Computed values

Crystal & Space group & System & Method & Remark & Result \\
\hline
anatase (TiO2) & - & point defect Zn_Ti, spin state with total moment 1 μB for defect charge -1 and 0 μB for defect charge -2 & HSE06 hybrid DFT & one charge is never the lowest (negative U); from an extrapolated curve; such values missed their lab check & relaxation energy (charge -1, from the geometry of charge -2) 1.30 eV; Huang Rhys factor (charge -1, from the geometry of charge -2) 31 \\
rutile GeO2 & - & point defect Y_Ge, spin state with total moment 1 μB for defect charge 0 and 0 μB for defect charge -1 & HSE06 hybrid DFT & from an extrapolated curve; such values missed their lab check & relaxation energy (charge 0, from the geometry of charge -1) 0.96 eV; Huang Rhys factor (charge 0, from the geometry of charge -1) 28 \\
tetragonal SrTiO3 & I4/mcm & Mn on Ti's site, net spin 3 μB at charge 0 and 4 μB at charge -1 & r2SCAN meta-GGA & depends on the cell's size; may include a distortion of the host itself; such values missed their lab check & relaxation energy (charge 0, from the geometry of charge -1) 1.13 eV; Huang Rhys factor (charge 0, from the geometry of charge -1) 37; effective phonon energy (charge 0, along the 0/-1 configuration coordinate) 24 meV; effective phonon energy (charge -1, along the 0/-1 configuration coordinate) 26 meV; emission width at 0 K (hole capture at charge -1) 0.51 eV \\
zinc-blende SiGe & - & V_Ge–V_Ge pair, ordered alloy, total magnetic moment 0 μB for q = 0 and 1 μB for q = -1 & HSE06 hybrid DFT & the same atoms are lower as another defect; the spin is unsure; may be a broken-symmetry spin state; such values missed their lab check & relaxation energy (charge 0, from the geometry of charge -1) 0.15 eV; Huang Rhys factor (charge 0, from the geometry of charge -1) 9.0; effective phonon energy (charge 0, along the 0/-1 configuration coordinate) 16 meV; relaxation energy (charge -1, from the geometry of charge 0) 0.21 eV; Huang Rhys factor (charge -1, from the geometry of charge 0) 11; effective phonon energy (charge -1, along the 0/-1 configuration coordinate) 19 meV \\